Within DFT-r2SCAN, a (111) slab of cubic Fe2AlSi [Fm-3m] is found to have a surface energy of 1.9 J/m2.

A (112) slab of orthorhombic Sc2ZrTaReOs3 [Pmm2] was studied in DFT-r2SCAN, where its surface energy equals 2.6 J/m2.

Within DFT-r2SCAN, the (10-14) surface of TmHfN2 [R-3m] is found to have a surface energy of 1.5 J/m2.

Within DFT-r2SCAN, the (001) surface of AlNbO3 [P21] is found to have a surface energy of 1.6 J/m2.

Within DFT-r2SCAN, the (110) surface of SrPtGe2Si2O10 [P-421c] (remark: may be polar) is found to have a surface energy of 1.4 J/m2.

Within DFT-r2SCAN, a (331) slab of cubic CdBe3Te4 [P-43m] is found to have a surface energy of 0.5 J/m2.

Within r²SCAN+rVV10, a (0001) slab of trigonal YSbSi2As8Te6 [P3] is found to have a surface energy of 0.1 J/m2.

Within DFT-r2SCAN, a (001) slab of tetragonal Ba5Sn4O13 [P4/mmm] is found to have a surface energy of 0.5 J/m2.

A (10-11) slab of hexagonal Sc2GaTe [P6_3/mmc] was studied in DFT-r2SCAN, where its surface energy equals 1.0 J/m2.

Within r²SCAN+rVV10, a (001) slab of tetragonal Ba3ScRuAsO4 [P4/nmm] is found to have a surface energy of 0.6 J/m2.

A (010) slab of monoclinic W5Ni2Rh2Ir7 [Pm] (without spin polarization) was studied in DFT-r2SCAN, where its surface energy equals 2.8 J/m2.

Within r²SCAN+U+rVV10, a (201) slab of orthorhombic CuTcO4 [Pna2_1] is found to have a surface energy of 0.3 J/m2.

Within DFT-r2SCAN, a (100) slab of cubic Sc12Ti12Ta8C31 [Pm-3m] is found to have a surface energy of 1.6 J/m2.

Within r²SCAN+rVV10, a (011) slab of monoclinic SrAl2O4 [P2_1] is found to have a surface energy of 1.6 J/m2.

A (010) slab of orthorhombic CsKAl6O4N4 [C222] was studied in DFT-r2SCAN, where its surface energy equals 0.2 J/m2.

A (12-32) slab of rhombohedral Lu2CuAl3 [R-3m] was studied in DFT-r2SCAN, where its surface energy equals 1.6 J/m2.

The (10-11) surface of Li7CaBi [P3m1] was studied in r²SCAN+rVV10, where its surface energy equals 0.5 J/m2.

The (211) surface of Hg10GeTcSe4S8 [P1] was studied in r²SCAN+rVV10, where its surface energy equals 0.3 J/m2.

A (132) slab of monoclinic Lu2Zr2O7 [C2/m] was studied in DFT-r2SCAN, where its surface energy equals 1.2 J/m2.

Within DFT-r2SCAN, a (-121) slab of triclinic MgTi3O7 [P-1] is found to have a surface energy of 1.0 J/m2.

A (116) slab of tetragonal NbSe [I4_1md] was studied in r²SCAN+rVV10, where its surface energy equals 1.0 J/m2.

The (001) surface of Ta4RePt2 [I4/mmm] was studied in DFT-r2SCAN, where its surface energy equals 2.1 J/m2.

A (001) slab of tetragonal Sr2TiGeO6 [P4/mmm] was studied in DFT-r2SCAN, where its surface energy equals 1.2 J/m2.

Within r²SCAN+rVV10, a (111) slab of cubic KWO3 [Pn-3] is found to have a surface energy of 0.8 J/m2.